Computed values

compound, symmetry, functional, result
Be1 Na1 Sb1, "P6_3/mmc, #194", r2SCAN meta-GGA, rms vibrational amplitude of sodium along a single axis at T = 298 K 0.155 Å; rms vibrational amplitude of beryllium along a single axis at T = 298 K 0.114 Å; rms vibrational amplitude of antimony along a single axis at T = 298 K 0.105 Å
I1 O4 Rb1, "I4_1/a, #88", r2SCAN meta-GGA, rms vibrational amplitude of rubidium along a single axis at T = 298 K 0.149 Å; rms vibrational amplitude of iodine along a single axis at T = 298 K 0.131 Å; rms vibrational amplitude of oxygen along a single axis at T = 298 K 0.166 Å
Ta1 W1, "Fd-3m, #227", r2SCAN meta-GGA, rms vibrational amplitude of tantalum along a single axis at T = 298 K 0.054 Å; rms vibrational amplitude of tungsten along a single axis at T = 298 K 0.054 Å
Al4 As4 Cd1 S1, "R3m, #160", r2SCAN meta-GGA, rms vibrational amplitude of cadmium along a single axis at T = 298 K 0.121 Å; rms vibrational amplitude of aluminum along a single axis at T = 298 K 0.092 Å; rms vibrational amplitude of arsenic along a single axis at T = 298 K 0.086 Å; rms vibrational amplitude of sulfur along a single axis at T = 298 K 0.102 Å
Cu3Sn, Cmcm, r2SCAN meta-GGA, rms vibrational amplitude of copper along a single axis at T = 298 K 0.104 Å; rms vibrational amplitude of tin along a single axis at T = 298 K 0.085 Å
MgCoSiO4 olivine, -, r²SCAN+U, rms vibrational amplitude of magnesium along a single axis at T = 298 K 0.074 Å; rms vibrational amplitude of cobalt along a single axis at T = 298 K 0.069 Å; rms vibrational amplitude of silicon along a single axis at T = 298 K 0.061 Å; rms vibrational amplitude of oxygen along a single axis at T = 298 K 0.074 Å
Cr1 K1 S4 Sn1, "Pm, #6", r2SCAN meta-GGA, rms vibrational amplitude of potassium along a single axis at T = 298 K 0.177 Å; rms vibrational amplitude of chromium along a single axis at T = 298 K 0.088 Å; rms vibrational amplitude of tin along a single axis at T = 298 K 0.097 Å; rms vibrational amplitude of sulfur along a single axis at T = 298 K 0.097 Å
Ba4Ga4SnSe12, P-421c, r²SCAN+rVV10, rms vibrational amplitude of barium along a single axis at T = 298 K 0.124 Å; rms vibrational amplitude of gallium along a single axis at T = 298 K 0.110 Å; rms vibrational amplitude of tin along a single axis at T = 298 K 0.111 Å; rms vibrational amplitude of selenium along a single axis at T = 298 K 0.119 Å
Ge1 Ir1 Te1, "P2_1/c, #14", r2SCAN meta-GGA, rms vibrational amplitude of germanium along a single axis at T = 298 K 0.065 Å; rms vibrational amplitude of iridium along a single axis at T = 298 K 0.055 Å; rms vibrational amplitude of tellurium along a single axis at T = 298 K 0.061 Å
Co1 Ni1 O12 P4, "C2/c, #15", r²SCAN+U, rms vibrational amplitude of nickel along a single axis at T = 298 K 0.074 Å; rms vibrational amplitude of cobalt along a single axis at T = 298 K 0.079 Å; rms vibrational amplitude of phosphorus along a single axis at T = 298 K 0.073 Å; rms vibrational amplitude of oxygen along a single axis at T = 298 K 0.102 Å
ordered Hf0.5Zr0.5S2, "C2/m, #12", r²SCAN+rVV10, rms vibrational amplitude of hafnium along a single axis at T = 298 K 0.096 Å; rms vibrational amplitude of zirconium along a single axis at T = 298 K 0.103 Å; rms vibrational amplitude of sulfur along a single axis at T = 298 K 0.091 Å
Cs2 Cu2 Se4 Ti1, "P4_2/mcm, #132", r²SCAN+rVV10, rms vibrational amplitude of cesium along a single axis at T = 298 K 0.130 Å; rms vibrational amplitude of copper along a single axis at T = 298 K 0.123 Å; rms vibrational amplitude of titanium along a single axis at T = 298 K 0.090 Å; rms vibrational amplitude of selenium along a single axis at T = 298 K 0.107 Å
Ca1 Cr1 O5 P1, "C2/c, #15", r²SCAN+U, rms vibrational amplitude of calcium along a single axis at T = 298 K 0.106 Å; rms vibrational amplitude of chromium along a single axis at T = 298 K 0.061 Å; rms vibrational amplitude of phosphorus along a single axis at T = 298 K 0.060 Å; rms vibrational amplitude of oxygen along a single axis at T = 298 K 0.081 Å
Cr1 Er1 O6 Te1, "P-31c, #163", r²SCAN+U, rms vibrational amplitude of erbium along a single axis at T = 298 K 0.064 Å; rms vibrational amplitude of chromium along a single axis at T = 298 K 0.058 Å; rms vibrational amplitude of tellurium along a single axis at T = 298 K 0.052 Å; rms vibrational amplitude of oxygen along a single axis at T = 298 K 0.074 Å
Cl8 Na2 Ti3, "C2/m, #12", r²SCAN+U, rms vibrational amplitude of sodium along a single axis at T = 298 K 0.161 Å; rms vibrational amplitude of titanium along a single axis at T = 298 K 0.124 Å; rms vibrational amplitude of chlorine along a single axis at T = 298 K 0.136 Å
Ga1 La2 O7 Sb1, "Imma, #74", r2SCAN meta-GGA, rms vibrational amplitude of lanthanum along a single axis at T = 298 K 0.079 Å; rms vibrational amplitude of gallium along a single axis at T = 298 K 0.069 Å; rms vibrational amplitude of antimony along a single axis at T = 298 K 0.053 Å; rms vibrational amplitude of oxygen along a single axis at T = 298 K 0.076 Å
scheelite-type KRuO4, -, r2SCAN meta-GGA, rms vibrational amplitude of potassium along a single axis at T = 298 K 0.144 Å; rms vibrational amplitude of ruthenium along a single axis at T = 298 K 0.126 Å; rms vibrational amplitude of oxygen along a single axis at T = 298 K 0.163 Å
Ba1 O6 Rh1 Sb1, "P312, #149", r2SCAN meta-GGA, rms vibrational amplitude of barium along a single axis at T = 298 K 0.099 Å; rms vibrational amplitude of rhodium along a single axis at T = 298 K 0.073 Å; rms vibrational amplitude of antimony along a single axis at T = 298 K 0.076 Å; rms vibrational amplitude of oxygen along a single axis at T = 298 K 0.099 Å
Bi1 Ca4 O1 P1, "I4mm, #107", r2SCAN meta-GGA, rms vibrational amplitude of calcium along a single axis at T = 298 K 0.111 Å; rms vibrational amplitude of bismuth along a single axis at T = 298 K 0.090 Å; rms vibrational amplitude of phosphorus along a single axis at T = 298 K 0.098 Å; rms vibrational amplitude of oxygen along a single axis at T = 298 K 0.088 Å
Bi3GaS6, Cmc21, r²SCAN+rVV10, rms vibrational amplitude of bismuth along a single axis at T = 298 K 0.129 Å; rms vibrational amplitude of gallium along a single axis at T = 298 K 0.105 Å; rms vibrational amplitude of sulfur along a single axis at T = 298 K 0.106 Å
LiInF4, Pbcn, r2SCAN meta-GGA, rms vibrational amplitude of lithium along a single axis at T = 298 K 0.117 Å; rms vibrational amplitude of indium along a single axis at T = 298 K 0.078 Å; rms vibrational amplitude of fluorine along a single axis at T = 298 K 0.108 Å
B2 Ba2 O6 Sr1, "C2/m, #12", r2SCAN meta-GGA, rms vibrational amplitude of barium along a single axis at T = 298 K 0.095 Å; rms vibrational amplitude of strontium along a single axis at T = 298 K 0.086 Å; rms vibrational amplitude of boron along a single axis at T = 298 K 0.085 Å; rms vibrational amplitude of oxygen along a single axis at T = 298 K 0.108 Å
CaAl2P2, P63/mmc, r2SCAN meta-GGA, rms vibrational amplitude of calcium along a single axis at T = 298 K 0.089 Å; rms vibrational amplitude of aluminum along a single axis at T = 298 K 0.087 Å; rms vibrational amplitude of phosphorus along a single axis at T = 298 K 0.082 Å
hexagonal GaTe, P63/mmc, r²SCAN+rVV10, rms vibrational amplitude of gallium along a single axis at T = 298 K 0.127 Å; rms vibrational amplitude of tellurium along a single axis at T = 298 K 0.122 Å
RuSi, C2/m, r2SCAN meta-GGA, rms vibrational amplitude of ruthenium along a single axis at T = 298 K 0.057 Å; rms vibrational amplitude of silicon along a single axis at T = 298 K 0.066 Å
Sc2 Se3, "P2_1/m, #11", r²SCAN+rVV10, rms vibrational amplitude of scandium along a single axis at T = 298 K 0.096 Å; rms vibrational amplitude of selenium along a single axis at T = 298 K 0.093 Å
Ag1 Hg2 In1 S4, "I-42m, #121", r²SCAN+rVV10, rms vibrational amplitude of silver along a single axis at T = 298 K 0.199 Å; rms vibrational amplitude of mercury along a single axis at T = 298 K 0.197 Å; rms vibrational amplitude of indium along a single axis at T = 298 K 0.130 Å; rms vibrational amplitude of sulfur along a single axis at T = 298 K 0.142 Å
GaGeSe3, P-31m, r²SCAN+rVV10, rms vibrational amplitude of gallium along a single axis at T = 298 K 0.129 Å; rms vibrational amplitude of germanium along a single axis at T = 298 K 0.108 Å; rms vibrational amplitude of selenium along a single axis at T = 298 K 0.113 Å
Ca2MnZrO6, P21/c, r²SCAN+U, rms vibrational amplitude of calcium along a single axis at T = 298 K 0.081 Å; rms vibrational amplitude of manganese along a single axis at T = 298 K 0.051 Å; rms vibrational amplitude of zirconium along a single axis at T = 298 K 0.056 Å; rms vibrational amplitude of oxygen along a single axis at T = 298 K 0.077 Å
Ba3 Ni1 O9 Ru2, "P6_3/mmc, #194", r²SCAN+U, rms vibrational amplitude of barium along a single axis at T = 298 K 0.082 Å; rms vibrational amplitude of nickel along a single axis at T = 298 K 0.068 Å; rms vibrational amplitude of ruthenium along a single axis at T = 298 K 0.059 Å; rms vibrational amplitude of oxygen along a single axis at T = 298 K 0.088 Å
P1 Sc3, "Pnma, #62", r2SCAN meta-GGA, rms vibrational amplitude of scandium along a single axis at T = 298 K 0.086 Å; rms vibrational amplitude of phosphorus along a single axis at T = 298 K 0.083 Å
Rb2CuBr3, Pnma, r²SCAN+rVV10, rms vibrational amplitude of rubidium along a single axis at T = 298 K 0.158 Å; rms vibrational amplitude of copper along a single axis at T = 298 K 0.176 Å; rms vibrational amplitude of bromine along a single axis at T = 298 K 0.150 Å